formula  space group  case  method  remark  result
monoclinic ZrO2  P21/c, No. 14  F–F complex (F_O–F_O), charge +1, spin 1/2, on the O site with 3 Zr at a mean 2.09 Å and the O site with 3 Zr at a mean 2.09 Å, about C1 symmetry, nucleus: O with 4 Zr at 2.13 to 2.30 Å, 2.13 Å from the atom with the most spin  HSE06  -  isotropic ¹⁷O hyperfine coupling a 0.92 MHz; axial ¹⁷O hyperfine coupling b (A∥ = a + 2b) -7.38 MHz; quadrupole coupling eQVzz/h of ¹⁷O 0.55 MHz; field-gradient asymmetry η 0.63; net spin on the atom (in its Voronoi cell) 0.079 electrons; net p spin on the atom (in its PAW sphere) 0.019 electrons
sapphire (Al2O3)  -  Cl–Si complex (Cl_O–Si_Al), charge -1, spin 1/2, about C1 symmetry, nucleus: O with 3 Al at 1.83 to 1.94 Å and 1 Si at 1.84 Å, 1.84 Å from the atom with the most spin  PBEsol on HSE06 geometries  -  isotropic ¹⁷O hyperfine coupling a -49.1 MHz; axial ¹⁷O hyperfine coupling b (A∥ = a + 2b) -8.56 MHz; quadrupole coupling eQVzz/h of ¹⁷O -1.69 MHz; net spin on the atom (in its Voronoi cell) 0.063 electrons
rutile GeO2  P42/mnm  Co on Ge's site, charge -2, spin 3/2, about D2h symmetry, nucleus: O with 3 Ge at 1.86 to 1.90 Å, 4.38 Å from the atom with the most spin, mean of 2 alike  HSE06  -  isotropic ¹⁷O hyperfine coupling a -2.81 MHz; axial ¹⁷O hyperfine coupling b (A∥ = a + 2b) -0.24 MHz; quadrupole coupling eQVzz/h of ¹⁷O 7.55 MHz; field-gradient asymmetry η 0.10; net spin on the atom (in its Voronoi cell) 0.003 electrons; net s spin on the atom (in its PAW sphere) 0.001 electrons
m-HfO2  -  Y–Zr complex (Y_Hf–Zr_Hf), charge +1, spin 1, about C1 symmetry, nucleus: O with 3 Hf at 2.06 to 2.16 Å, 2.6 Å from the atom with the most spin  PBEsol on HSE06 geometries  -  isotropic ¹⁷O hyperfine coupling a -5.58 MHz; axial ¹⁷O hyperfine coupling b (A∥ = a + 2b) -9.53 MHz; quadrupole coupling eQVzz/h of ¹⁷O -1.71 MHz; net spin on the atom (in its Voronoi cell) 0.123 electrons
wurtzite ZnO  P63mc  Cu on Zn's site next to Sn on Zn's site, charge +2, spin 1/2, about C1 symmetry, nucleus: O with 1 Sn at 1.95 Å, 2 Zn at 2.04 Å and 1 Cu at 2.30 Å, 2.3 Å from the atom with the most spin  r²SCAN on HSE06 geometries  in a test radical the isotropic part was over 25% off the all-electron value  isotropic ¹⁷O hyperfine coupling a 5.38 MHz; axial ¹⁷O hyperfine coupling b (A∥ = a + 2b) -0.72 MHz
low quartz (SiO2)  -  Ga–K complex (Ga_Si–K_i), charge +1, spin 1/2, about C1 symmetry, nucleus: O with 1 Si at 1.69 Å and 1 Ga at 1.93 Å, with the most spin  PBEsol on HSE06 geometries  HSE06, which gave the structure, may spread the hole too far  isotropic ¹⁷O hyperfine coupling a -21.6 MHz; axial ¹⁷O hyperfine coupling b (A∥ = a + 2b) -77.8 MHz; quadrupole coupling eQVzz/h of ¹⁷O -6.16 MHz; net spin on the atom (in its Voronoi cell) 0.507 electrons
monoclinic Ga2O3  -  Ca–Fe complex (Ca_Ga–Fe_Ga), charge +1, spin 3/2, on the Ga site with 6 O at a mean 2.00 Å and the Ga site with 6 O at a mean 2.00 Å, about C1 symmetry, nucleus: O with 1 Fe at 1.74 Å, 1 Ga at 1.92 Å and 1 Ca at 2.28 Å, 1.74 Å from the atom with the most spin  r²SCAN on HSE06 geometries  the ground state is unsure; in a test radical the isotropic part was over 25% off the all-electron value  isotropic ¹⁷O hyperfine coupling a -14.6 MHz; axial ¹⁷O hyperfine coupling b (A∥ = a + 2b) 9.11 MHz
ZrSiO4  I41/amd  Al on Si's site next to interstitial H, charge -1, spin 1/2, about C1 symmetry, nucleus: O with 1 Si at 1.60 Å and 2 Zr at 2.19 to 2.20 Å, 2.19 Å from the atom with the most spin  HSE06  this charge is never the stable one  isotropic ¹⁷O hyperfine coupling a 5.51 MHz; axial ¹⁷O hyperfine coupling b (A∥ = a + 2b) -2.10 MHz; net spin on the atom (in its Voronoi cell) 0.046 electrons; net s spin on the atom (in its PAW sphere) -0.001 electrons; net p spin on the atom (in its PAW sphere) 0.003 electrons
HfZrO4  Pc  La on Hf's site next to interstitial H, polar orthorhombic phase, Hf and Zr in alternate (001) planes, charge +1, spin 1/2, about C1 symmetry, nucleus: O with 1 O at 2.07 Å, 2 Hf at 2.20 to 2.25 Å and 2 Zr at 2.20 to 2.35 Å, 2.07 Å from the atom with the most spin  HSE06  a lower, rearranged state exists  isotropic ¹⁷O hyperfine coupling a -72.0 MHz; axial ¹⁷O hyperfine coupling b (A∥ = a + 2b) -66.7 MHz; quadrupole coupling eQVzz/h of ¹⁷O -6.44 MHz; field-gradient asymmetry η 0.24; net spin on the atom (in its Voronoi cell) 0.407 electrons; net s spin on the atom (in its PAW sphere) 0.011 electrons
rutile (TiO2)  -  W at the Ti position (W_Ti), charge 0, spin 1, about Cs symmetry, nucleus: O with 1 W at 1.94 Å and 2 Ti at 1.96 to 2.06 Å, 2.06 Å from the atom with the most spin  DD-PBE0 on HSE06 geometries  -  isotropic ¹⁷O hyperfine coupling a 2.65 MHz; axial ¹⁷O hyperfine coupling b (A∥ = a + 2b) -1.53 MHz; quadrupole coupling eQVzz/h of ¹⁷O 1.20 MHz; net spin on the atom (in its Voronoi cell) 0.014 electrons
hexagonal La2O3  -  Al–Sr complex (Al_La–Sr_La), charge 0, spin 1/2, about C1 symmetry, nucleus: O with 5 La at 2.63 to 2.79 Å and 3 O at 2.74 to 2.98 Å, with the most spin  PBEsol on HSE06 geometries  a lower, rearranged state exists  isotropic ¹⁷O hyperfine coupling a -25.5 MHz; axial ¹⁷O hyperfine coupling b (A∥ = a + 2b) -83.5 MHz; quadrupole coupling eQVzz/h of ¹⁷O -9.53 MHz; net spin on the atom (in its Voronoi cell) 0.584 electrons
magnesium oxide (MgO)  -  Ga at the Mg position (Ga_Mg), charge 0, spin 1/2, about Oh symmetry, nucleus: O with 6 Mg at 2.10 to 2.11 Å, 3.64 Å from the atom with the most spin, mean of 8 alike  PBEsol on HSE06 geometries  this charge is never the stable one  isotropic ¹⁷O hyperfine coupling a -8.31 MHz; axial ¹⁷O hyperfine coupling b (A∥ = a + 2b) -0.18 MHz; quadrupole coupling eQVzz/h of ¹⁷O -0.01 MHz; net spin on the atom (in its Voronoi cell) 0.002 electrons
tetragonal TiSrO3  -  Co at the Ti position (Co_Ti), charge 0, spin 1/2, about C1 symmetry, nucleus: O with 1 Co at 1.83 Å, 1 Ti at 2.13 Å and 4 Sr at 2.63 to 2.79 Å, 1.83 Å from the atom with the most spin  DD-PBE0 on HSE06 geometries  some of the distortion may be the host's own  isotropic ¹⁷O hyperfine coupling a -5.76 MHz; axial ¹⁷O hyperfine coupling b (A∥ = a + 2b) -15.5 MHz; quadrupole coupling eQVzz/h of ¹⁷O -7.62 MHz; net spin on the atom (in its Voronoi cell) 0.053 electrons
HfSiO4  I41/amd  B on Si's site next to N on O's site, charge -1, spin 1/2, about Cs symmetry, nucleus: O with 1 B at 1.50 Å and 2 Hf at 2.10 to 2.18 Å, 2.56 Å from the atom with the most spin, mean of 2 alike  DD-PBE0 on HSE06 geometries  -  isotropic ¹⁷O hyperfine coupling a -8.39 MHz; axial ¹⁷O hyperfine coupling b (A∥ = a + 2b) -3.53 MHz; quadrupole coupling eQVzz/h of ¹⁷O -4.02 MHz; net spin on the atom (in its Voronoi cell) 0.019 electrons